First-principles data

IrAl<sub>6</sub> (Cmcm) by r²SCAN -> Fermi-level density of states g(E<sub>F</sub>) in the presence of SOC 0.33 per eV per atom, SOC-corrected cohesive energy 4.35 eV atom⁻¹
La<sub>4</sub>RhPt<sub>3</sub> (Pmm2) by r²SCAN -> Fermi-level density of states g(E<sub>F</sub>) in the presence of SOC 0.65 per eV per atom, SOC-corrected cohesive energy 5.64 eV atom⁻¹
Eu<sub>3</sub>Cu<sub>8</sub>Sn<sub>4</sub> (P6<sub>3</sub>mc) by r²SCAN -> Fermi-level density of states g(E<sub>F</sub>) in the presence of SOC 0.70 per eV per atom
HfAu<sub>2</sub> (I4/mmm) by r²SCAN -> Fermi-level density of states g(E<sub>F</sub>) in the presence of SOC 0.38 per eV per atom
Fe3Sb(PO4)6 (R3) by r²SCAN+U -> Fermi-level density of states g(E<sub>F</sub>) in the presence of SOC 0.22 per eV per atom
Mg2Pd5Au (Pbam) by r²SCAN -> Fermi-level density of states g(E<sub>F</sub>) in the presence of SOC 0.73 per eV per atom
MgCu<sub>4</sub>Sb (F-43m) by r²SCAN -> Fermi-level density of states g(E<sub>F</sub>) in the presence of SOC 0.33 per eV per atom
Y<sub>4</sub>CTeSe<sub>2</sub> (P2/m) by r²SCAN -> Fermi-level density of states g(E<sub>F</sub>) in the presence of SOC 0.33 per eV per atom